According to DFT (PBE), Sc5Cr2B2C5 [Cmmm, no. 65] has an E_form of -0.3 eV/atom.

According to DFT-LDA, CdSnGe2O7 [C2, no. 5] (remark: doubtful: it includes the strain energy of another functional's geometry) has an E_form of -1.8 eV/atom.

At the DFT (PBE) level, the Fe-Cu-Al compound Fe2CuAl [Pmmm, no. 47] (remark: doubtful: it includes the strain energy of another functional's geometry) shows an E_form of -0.1 eV/atom.

According to PET-OMAD-S (machine-learned potential), the niobium tungsten selenide NbW3Se8 [Pm, no. 6] (remark: doubtful: it includes the strain energy of another functional's geometry) has an E_form of -0.5 eV/atom.

According to BLYP, ScAlO3 [Cc] has an E_form of -3.5 eV/atom.

According to DFT (PBE), Cs2AgAsCl6 [P4/mmm, no. 123] has an E_form of -1.3 eV/atom.

According to DFT (PBEsol), LaAgOSe [P3m1] has an E_form of -1.7 eV/atom.

At the AM05 level, the lead mercury sulfide PbHgS2 [R-3m, no. 166] shows an E_form of -0.2 eV/atom.

At the PET-OMat-S (machine-learned potential) level, Cd3S2Te [P3m1, no. 156] shows an E_form of -0.5 eV/atom.

According to DFT (PBE), Mg14SiBi [Amm2, no. 38] has an E_form of 0.0 eV/atom.

At the DFT (PBE) level, the Zn-Pb-Bi compound Zn2PbBi [Pm, no. 6] shows an E_form of 0.1 eV/atom.

At the WC level, SrCaAsBr [P4/mmm, no. 123] shows an E_form of -1.7 eV/atom.